formula & symmetry & case & method & remark & transverse orbital magnetoresistance Δρ/ρ (averaged over three axes, with field times mean free path at 100 T nm) [%] & transverse orbital magnetoresistance Δρ/ρ (averaged over three axes, with field times mean free path at 1000 T nm) [%] & longitudinal orbital magnetoresistance Δρ/ρ (averaged over three axes, with field times mean free path at 100 T nm) [%] & longitudinal orbital magnetoresistance Δρ/ρ (averaged over three axes, with field times mean free path at 1000 T nm) [%] \\
\hline
MoAs$_{2}$ & C2/m, no. 12 & r2SCAN-relaxed structure, b < c < a & PBEsol + Boltzmann transport with a constant mean free path & not checked against measurements & 1.3 & 47 & 0.64 & 21 \\